Calculated properties

B4 Ca1 O7 [P2$_1$/c] by vdW-DF3-opt2 → lattice constant a 7.780 Å, lattice constant b 9.887 Å, lattice constant c 14.406 Å, cell angle β 121.67 degrees
hexagonal CrH [P6$_3$/mmc] by OFR2 → lattice constant a 2.646 Å, lattice constant c 4.305 Å; vs observed: a = 2.727 Å (hcp)